r2SCAN+U and HSE06 gives ZnFe2(AsO4)2(OH)2 [P21/c] an electronic permittivity of 3.61, an ionic permittivity of 6.60, a refractive index of 1.90, a birefringence of 0.037, a reflectance below the gap of 0.096 and an electronic polarisability of 20.9 Å³ per formula unit. Measurements on ZnFe2(AsO4)2(OH)2 (phase not stated) find a refractive index of 1.94 (at 589 nm, only one index listed). DFT-HSE06 gives HgCr2O4 [Fd-3m] an electronic permittivity of 5.10, a refractive index of 2.26, a birefringence of 0.000, a reflectance below the gap of 0.149 and an electronic polarisability of 11.3 Å³ per formula unit.